Zr5SnTe2 (2 1 1) surface [#140]; r2SCAN+rVV10; WF: 3.8 eV
BaPdCu (11-22) surface [#187]; DFT-LDA; WF: 3.2 eV
MgW2O6 (1 1 0) surface [#136]; r²SCAN; WF: 4.7 eV
Cu37In3Ga6Si6 [R3m], (11-20) surface; r²SCAN; WF: 4.7 eV
ScCo2In [Fm-3m], (110) surface; r²SCAN; WF: 4.3 eV
Ca2Pd3Zn (10-11) surface [#166]; r²SCAN; WF: 2.9 eV
Ti2Be2C3 (0001) surface [#194]; r²SCAN; WF: 3.5 eV
Zr2CN (0 0 1) surface [#141]; r²SCAN; WF: 2.8 eV